Pd6SiSb2 (space group P-62m)
functional: DFT (r2SCAN)
formation energy: -0.53 eV per atom

BaCeNiS3 (space group Cmcm)
functional: DFT (r2SCAN)
formation energy: -1.91 eV per atom